Computed values

PtBaO₂ in Cmcm, #63, temperature: 300 / Boltzmann equation in PET-MAD, on a structure that the potential relaxed and DFT didn't / share of the lattice thermal conductivity that is tunnelling between modes at 300 K by the Boltzmann equation in a learned potential: 4 % / share of the heat-carrying phonons' scattering that is by four-phonon collisions at 300 K by the Boltzmann equation in a learned potential: 10 % / free path beyond which half of the heat is carried at 300 K by the Boltzmann equation in a learned potential: 12.4 nm
CaSr₂H₆ in P-3m1, #164 / r2SCAN+rVV10 / formation energy: -0.6 eV per atom
Ga₂BaTe₄ in Cccm, #66 / HSE06 / theoretical least direct gap: 1.34 eV
Cs2BiReO6 in P3m1 / r²SCAN / density: 4.93 g/cm³ / energy above competing phases: 148 meV/atom / cohesive energy: 4.50 eV/atom
LaTeCl in P4/nmm, #129 / HSE06 / theoretical least direct gap: 1.21 eV
CsKMo2S6 in P1 / r²SCAN / magnetic moment: 0.0 μB per atom
Be₂CaGe₂ in I4/mmm, #139 / r²SCAN / formation energy: -0.3 eV per atom
MgNH in P4/nmm / r2SCAN's harmonic phonons / zero-point shift of the gap at a fixed lattice, with r2SCAN's phonons: -404 meV / shift of the gap at 300 K at a fixed lattice, with r2SCAN's phonons: -529 meV
Pb₃TlS₄ in Pm-3m, #221 / r²SCAN / formation energy: -0.6 eV per atom
cesium triiodide in R-3m, #166 / PBE / density: 4.10 g/cm³ / energy above competing phases: 34 meV/atom / cohesive energy: 1.97 eV/atom; vs experiment: CsI3 (orthorhombic, Pnma): density = 4.47 g/cm³ (298 K)
Zn4TiSnO8 in Pmc21 / r²SCAN / volume: 11 Å³ per atom
Bi₂CuLa in P4/nmm, #129 / r²SCAN / volume: 27 Å³ per atom